Computed values

| formula | space group | functional | largest atomic moment [μB] | magnetisation [T] | size of the spin polarisation at Fermi level [%] | lead of parallel spins over the best other order [meV per magnetic atom] |
|---|---|---|---|---|---|---|
| LiEuH₃ | Pm-3m, #221 | r2SCAN | 6.76 | 1.58 | 100 | 26 |